bare Cu(111), Hf(NO3)4 adsorbed on a full inhibitor layer of aniline (bound by aniline → C6H6N* + ½ H2; 5.4 per nm²), less one molecule per cell,, 1.48 nm² cell by optB88-vdW//r2SCAN+rVV10 (remark: not checked against measurements) => E_ads of the molecule (negative = bound) -0.66 eV
bare W(110) slab, H2O adsorbed on a full inhibitor layer of 3-hexyne (bound by hexyne → C6H9* + ½ H2; 3.4 per nm²), cell footprint 1.48 nm² by RPBE//r2SCAN+rVV10 (remark: r2SCAN+rVV10 missed its lab check on layers' densities and losses) => E_ads of the molecule (negative = bound) 0.53 eV
bare Mo(110) slab, MoCl5 adsorbed on a full inhibitor layer of diethyl disulfide (bound by Et2S2 → 2 C2H5S*; 2.6 per nm²), cell footprint 1.54 nm² by r2SCAN+rVV10 (remark: not checked against measurements; the adsorbed precursor is ionized, so this holds only at about one per cell) => E_ads of the molecule (negative = bound) -2.47 eV
a-TiO2 with an OH site density of 4.1 sites/nm², MoCl5 adsorbed on a full inhibitor layer of 3-hexyne (bound by hexyne + H* → C6H11*; 2.7 per nm²), cell footprint 1.46 nm² by HSE06-D3(BJ)//r2SCAN+rVV10 (remark: not checked against measurements; one patch of a glass that a learned potential made) => E_ads of the molecule (negative = bound) -1.31 eV
methylated amorphous SiO2 as a model for SiOCH, with 2.8 Si–CH3 nm⁻² and 1.4 OH nm⁻², bis(dimethylamino)dimethylsilane adsorbed, cell footprint 1.45 nm² by ωB97M-V//r2SCAN+rVV10 (remark: not checked against measurements; one patch of a glass that a learned potential made; the slab may have a lower form) => E_ads of the molecule (negative = bound) -0.90 eV
clean TiN(100), acetic acid adsorbed, cell footprint 1.16 nm² by r2SCAN+rVV10 (remark: not checked against measurements; its electronic state is in doubt) => E_ads of the molecule (negative = bound) -1.21 eV
a-Al2O3 with an OH site density of 7.2 sites/nm², MoCl5 adsorbed on a full inhibitor layer of trichloro(propyl)silane (bound by Si(nPr)Cl3 + H* → SiC3H7Cl2* + HCl; 2.7 per nm²), less one molecule per cell,, cell footprint 1.11 nm² by optB88-vdW//r2SCAN+rVV10 (remark: not checked against measurements; one patch of a glass that a learned potential made; the slab has a lower form) => E_ads of the molecule (negative = bound) -1.44 eV
amorphous HfO2 with 6.7 OH per nm², pyridine adsorbed, 1.19 nm² cell by r2SCAN+rVV10 (remark: not checked against measurements; one patch of a glass that a learned potential made) => E_ads of the molecule (negative = bound) -1.37 eV
H-passivated Si(100)-2×1 with each dimer atom bonded to one H, (benzene)(1,3-cyclohexadiene)ruthenium adsorbed, cell footprint 1.18 nm² by rev-vdW-DF2//r2SCAN+rVV10 (remark: not checked against measurements) => E_ads of the molecule (negative = bound) -0.55 eV
bare Co(0001), butanethiol adsorbed, 0.84 nm² cell by optB88-vdW//r2SCAN+rVV10 (remark: not checked against measurements) => E_ads of the molecule (negative = bound) -1.40 eV
hydroxylated monoclinic ZrO2(-111) with 4.5 bridging OH nm⁻², H2 adsorbed on a full inhibitor layer of acetylacetone (enol) (bound by Hacac + OH* → C5H7O2* + H2O; 3.0 per nm²), cell footprint 1.33 nm² by optB88-vdW//r2SCAN+rVV10 (remark: r2SCAN+rVV10 missed its lab check on layers' densities and losses) => E_ads of the molecule (negative = bound) -0.09 eV
bare Ru(0001), bis(ethylcyclopentadienyl)ruthenium adsorbed on a full inhibitor layer of butanal (bound by butanal → C4H7O* + ½ H2; 3.8 per nm²), 1.57 nm² cell by rev-vdW-DF2//r2SCAN+rVV10 (remark: not checked against measurements) => E_ads of the molecule (negative = bound) -0.70 eV
non-crystalline Si3N4 with 4.3 surface NH2 and 4.3 surface NH per square nanometer, bis(cyclopentadienyl)ruthenium adsorbed on a full inhibitor layer of acetylacetone (enol) (bound by Hacac + NH2* → C5H7O2* + NH3; 3.4 per nm²), less one molecule per cell,, cell footprint 1.16 nm² by r2SCAN+rVV10 (remark: not checked against measurements; one patch of a glass that a learned potential made; the slab has a lower form) => E_ads of the molecule (negative = bound) -0.74 eV
a-Ta2O5 with an OH site density of 4.7 sites/nm², bis(ethylcyclopentadienyl)ruthenium adsorbed on a full inhibitor layer of (dimethylamino)trimethylsilane (bound by SiMe3(NMe2) + H* → SiC3H9* + C2H7N; 3.9 per nm²), cell footprint 1.27 nm² by optB88-vdW//r2SCAN+rVV10 (remark: not checked against measurements; crowded by its periodic images; one patch of a glass that a learned potential made; the slab has a lower form) => E_ads of the molecule (negative = bound) -1.10 eV
a-MoO3 with 4.1 OH/nm² (Mo native oxide model), tricarbonyl(trimethylenemethane)ruthenium adsorbed on a full inhibitor layer of (dimethylamino)trimethylsilane (bound by SiMe3(NMe2) + H* → SiC3H9* + C2H7N; 2.7 per nm²), cell footprint 1.46 nm² by rev-vdW-DF2//r2SCAN+rVV10 (remark: not checked against measurements; one patch of a glass that a learned potential made) => E_ads of the molecule (negative = bound) -0.42 eV
wurtzite CoO(0001) with 5.7 bridging OH per nm² (a model of cobalt's native oxide), HfCl4 adsorbed on a full inhibitor layer of aniline (bound by aniline + OH* → C6H6N* + H2O; 3.6 per nm²), less one molecule per cell,, 1.40 nm² cell by HSE06-D3(BJ)//r2SCAN+rVV10 (remark: not checked against measurements; includes a rearrangement of the surface) => E_ads of the molecule (negative = bound) -2.94 eV
bare C54 TiSi2(001) surface, tricarbonyl(trimethylenemethane)ruthenium adsorbed on a full inhibitor layer of trimethoxy(propyl)silane (bound by Si(nPr)(OMe)3 → SiC5H13O2* + CH3O*; 1.3 per nm²), cell footprint 1.57 nm² by r2SCAN+rVV10 (remark: not checked against measurements; the slab has a lower form) => E_ads of the molecule (negative = bound) -0.74 eV
bare WC(0001), ending in W, bis(ethylcyclopentadienyl)ruthenium adsorbed on a full inhibitor layer of aniline (bound by aniline → C6H6N* + ½ H2; 3.4 per nm²), less one molecule per cell,, cell footprint 0.88 nm² by rev-vdW-DF2//r2SCAN+rVV10 (remark: not checked against measurements; crowded by its periodic images) => E_ads of the molecule (negative = bound) -1.21 eV